DFT results

| formula | case | functional | remark | result |
|---|---|---|---|---|
| a-InGaZnO4 at a low density of 5.24 g/cm³ | O atom (bonded to 2 In and 2 Zn; 3.68 Å from the defect) at an O vacancy holding one H (charge +1; as H on metal; the missing O was bonded to 1 In, 1 Ga and 1 Zn; nearest metals Ga at 1.5 Å, Zn at 2.4 Å, In at 3.3 Å, Zn at 3.4 Å and Zn at 3.4 Å) | r2SCAN | not checked against measurements; a learned potential made the glass; without the cell's charged background, about 0.2 eV higher per unit of positive charge; with the core hole its sign may differ | O 1s binding energy shift in the initial-state approximation, relative to the O mean in the pristine film -0.05 eV; initial-state O 1s core-level binding energy shift relative to the same atom in the defect-free structure 0.15 eV |
| alpha-cristobalite SiO2(101) with 4.9 surface hydroxyls per nm² present as single silanols | reaction O-H* + Ru(EtCp)2 → O-Ru(EtCp)* + EtCpH (Ru(EtCp)2 = bis(ethylcyclopentadienyl)ruthenium) at a full inhibitor layer of (dimethylamino)trimethylsilane (bound by SiMe3(NMe2) + H* → SiC3H9* + C2H7N; 2.5 per nm²), less one molecule per cell,, A = 1.63 nm² per cell | ωB97M-V//r2SCAN+rVV10 | not checked against measurements; from a constrained structure, not a true saddle | transition-state energy relative to the separated reactants 1.81 eV; energy barrier with respect to the adsorbed state 2.75 eV |